Computed values

| formula | symmetry | system | theory | remark | result |
|---|---|---|---|---|---|
| CaCuBi | F-43m | (110) surface, 7.0 Å thin film | PET-MAD-S 1.6 (machine-learned potential) | - | surface energy per unit area 0.81 J/m2 |
| WPd4 | I4/m | - | DFT (r2SCAN) | - | DOS near E_F (about ±0.4 eV) 0.650 states/eV per atom |
| ordered Ba0.5Ca0.5 | P4/nmm | - | WC | - | theoretical energy gap 0.00 eV |
| Hg3S2Se | Cmc21 | - | Stillinger-Weber (force field) | without LO-TO splitting | highest optical phonon frequency at Γ 347 cm^-1 |